At the r²SCAN level, the (101) RuNiSi₄ surface in P4/mmm (thickness t = 9.5 Å) shows a mean nearest-neighbour distance of 2.327 Å, a height difference between the highest and lowest nuclei in the film of 7.710 Å and a shortest interatomic distance of 2.275 Å.
At the PBEsol+D3(BJ) level, a 2D form of tetragonal BiOCl (1-layer-thick film) shows an E_vac − E_CBM of 4.8 eV.
According to r²SCAN, the (11-20) surface of HfOTe in P3m1 (7.1 Å film) has an E_vac − E_CBM of 4.1 eV.
At the HSE06@PBE level, neutral Ga_Al in GaAlS₃ in C2/m (30-atom supercell) shows a calculated widest DOS gap near the Fermi level EF of 2.311 eV and a calculated E_gap (HOMO-LUMO) of 2.311 eV.
According to r²SCAN, the (110) B2 RuSi surface (thickness t = 10.2 Å) has a surface energy of 1.7 J m⁻².
According to rev-vdW-DF2, Sb_Te (6-fold site) in GeBi₂Te₄ in R3̄m (substitution level 1/16) has an a of 4.342 Å, a lattice parameter c of 41.22 Å, a mean dopant-site bond length (CN = 6) of 3.072 Å and a change in cell volume per atom of -1.381 %.
According to r²SCAN, Al substituting for Fe (site 5 of 6) in Fe3CoPdNi in P4mm (16.7% Al) has a DOS within ~0.4 eV of EF of 0.638 states/eV per atom, a spin polarization P close to the Fermi level of -57.14 %, a net μ_spin per cell of 19.81 μ_B and a maximum local spin moment of 3.156 μ_B.
At the vdW-DF2 level, a sheet of Sn3SSe5 (remark: doubtful) shows an E_vac − E_CBM of 5.4 eV.
At the PBEsol level, the (100) t-HfO₂ surface (thickness t = 8.9 Å) shows a surface energy of 1.6 J m⁻².
According to PBEsol, a slab model of the (100) surface of Pd₂Au₃ (~8 Å slab cut parallel to {211} of the cubic parent structure, with Co occupying the outermost Pd sites) has a magnetic moment of 0.4 μB per atom.
According to PBE+D3, Bi3SbSeTe5 in Pm has a calculated electronic band gap of 0.2 eV.
At the r²SCAN level, the (010) BaSe₂ surface in C2/c (thickness t = 12.0 Å) shows an ionization potential of 4.2 eV.